Calculated properties

Ru_Mo + H adatom pair in a suspended 2H-MoS2 monolayer was studied in HSE06 hybrid DFT (remark: such sites, shapes and spins missed their lab check), where its M_tot (spin only, q = 0) equals 1 μ_B, its shortest Ru–S bond length, charge state 0 equals 2.28 Å, its Bader (QTAIM) charge of the Ru atom, q = 0 equals 0.51 e, its shortest H–S bond length, charge state 0 equals 1.36 Å, its H atom height h relative to the outer atomic plane of the sheet at charge 0 equals 1.10 Å and its Bader (QTAIM) charge of the H atom, q = 0 equals -0.01 e. Within PBEsol on r2SCAN geometries, ordinary-density a-SiO2 from a bond-switching model, with one extra La atom (charge q = +1, average of all cells) (remark: not checked against measurements; the glass is a bond-switching model; a lower path may be missing) is found to have an overall barrier to travel 10 Å from the most stable position of 2.29 eV. A substitutional copper impurity at the lanthanum site in hexagonal lanthanum oxide in P-3m1 (each chemical potential set to the energy per atom of the pure element) was studied in HSE06 hybrid DFT (remark: not converged with the cell's size; a hybrid suits this metal reservoir poorly; not checked against measurements), where its defect formation energy ΔHD,q (q = +4, EF = EV) equals 5.06 eV. cyclo[CCHCH2CHCHCHCHCH](ads) + O(ads) → cyclo[CCCH2CHCHCHCHCH](ads) + OH(ads) on Rh(100) was studied in harmonic transition-state theory on rev-vdW-DF2 (remark: this method missed its lab check on barriers), where its log10 k_fwd (s⁻¹ per site, unit coverages) at 200 °C equals 1.6, its log10 k_fwd (s⁻¹ per site, unit coverages) at 300 °C equals 3.5, its log10 k_fwd (s⁻¹ per site, unit coverages) at 400 °C equals 4.8 and its log₁₀(k_−1/s⁻¹), reverse step, per site with θ = 1 for each reacting adsorbate, T = 300 °C equals 2.1.